DFT results

r²SCAN run on yttrium vanadate in I41/amd finished: average lattice thermal conductivity κ_L at 600 K without isotope scattering (Boltzmann transport equation, r2SCAN) = 4.61 W m⁻¹ K⁻¹, four-phonon contribution to the total scattering rate of heat-carrying phonons at 600 K (BTE, r2SCAN) = 15 %